Calculated properties

## rhombohedral KBiSeTe in R3m
hybrid DFT (HSE06) results
energy of formation: -0.76 eV per atom

## monoclinic Cs2SrZn2Se4 in C2/m
DFT (r2SCAN) results
energy of formation: -1.41 eV per atom

## hexagonal Ba6Zn6Ge3SnSi2 in P-62m
BLYP results
remark: doubtful: it includes the strain energy of another functional's geometry
energy of formation: -0.58 eV per atom

## rhombohedral Ir3NiB3 in R-3
PET-OMat-S (machine-learned potential) results
energy of formation: -0.19 eV per atom

## rhombohedral TiMoC2 in R-3m
DFT (PBEsol) results
energy of formation: -0.54 eV per atom

## monoclinic NiCuS4 in C2/c, two-dimensional structure, 1-layer
TM results
remark: doubtful: it includes the strain energy of another functional's geometry
energy of formation: -0.06 eV per atom

## CsVSe3 in C2221
MACE-MPA-0+D3(BJ) (machine-learned potential) results
energy of formation: -0.88 eV per atom

## orthorhombic TiV3Ru2Si4 in Amm2
DFT (PBEsol) results
energy of formation: -0.56 eV per atom